Q: What does PET-OMat-S (machine-learned potential) give for tetragonal InFeSc₂ [No. 123]?
A: The shear modulus (Hill average) is 43.64 GPa, the Young's modulus (Hill average) is 111.2 GPa, the elastic constant C11 is 153.9 GPa, the elastic constant C12 is 41.09 GPa, the elastic constant C13 is 60.77 GPa and the elastic constant C33 is 110.8 GPa.

Task: estimate the PET-OMat-S (machine-learned potential) result for monoclinic Co₈C₃N [No. 12].
Answer: shear modulus (Hill average) 99.84 GPa, Young's modulus (Hill average) 263.4 GPa, highest zone-centre vibration of the computed cell 745.1 cm⁻¹, energy of mixing from Co2N and Co2C in the Pnnm structure -7.261 meV/atom, Poisson's ratio (Hill average) 0.319 and longitudinal speed of sound in a polycrystal 6.904 km/s

Q: What does EAM (force field) give for tetragonal Fe₄Mo [No. 87]?
A: The shear modulus (Hill average) is 83.23 GPa, the Young's modulus (Hill average) is 217.0 GPa, the elastic constant C11 is 290.0 GPa, the elastic constant C12 is 108.9 GPa, the elastic constant C13 is 150.3 GPa and the elastic constant C33 is 259.9 GPa.

Q: What does SevenNet-l3i5 (machine-learned potential) give for Hf2Zr2C2SO [P2/m]?
A: The shear modulus (Hill average) is 72.56 GPa, the Young's modulus (Hill average) is 193.4 GPa, the highest zone-centre vibration of the computed cell is 610.5 cm⁻¹, the energy of mixing from Zr4C2SO and Hf4C2SO in the R-3m structure is 2.585 meV/atom, the Poisson's ratio (Hill average) is 0.333 and the longitudinal speed of sound in a polycrystal is 5.653 km/s.

Q: What does DFT-PBEsol give for tetragonal MnCuCs₂Cl₆ [No. 139]?
A: The shear modulus (Hill average) is 11.76 GPa, the Young's modulus (Hill average) is 28.37 GPa, the elastic constant C11 is 27.99 GPa, the elastic constant C12 is 5.54 GPa, the elastic constant C13 is 9.70 GPa and the elastic constant C33 is 44.19 GPa.

Task: estimate the hybrid DFT (HSE06) result for ScIn2AlGaN5 [Cm].
Answer: shear modulus (Hill average) 70.56 GPa, Young's modulus (Hill average) 185.3 GPa, energy of mixing from ScIn2Ga2N5 and ScIn2Al2N5 in the Cm structure 0.443 meV/atom, Poisson's ratio (Hill average) 0.313, longitudinal speed of sound in a polycrystal 6.846 km/s and transverse speed of sound in a polycrystal 3.572 km/s

Q: What does MACE-MPA-0 (machine-learned potential) give for tetragonal AuBa₂O₄ [No. 139]?
A: The shear modulus (Hill average) is 33.78 GPa, the Young's modulus (Hill average) is 87.33 GPa, the elastic constant C11 is 119.6 GPa, the elastic constant C12 is 37.76 GPa, the elastic constant C13 is 43.08 GPa and the elastic constant C33 is 149.6 GPa.

Task: estimate the PET-OMat-S+D3(BJ) (machine-learned potential) result for tetragonal Rb₂GeBr₂I₂ [No. 139].
Answer: shear modulus (Hill average) 6.39 GPa, Young's modulus (Hill average) 17.00 GPa, elastic constant C11 40.39 GPa, elastic constant C12 7.22 GPa, elastic constant C13 6.27 GPa and elastic constant C33 30.64 GPa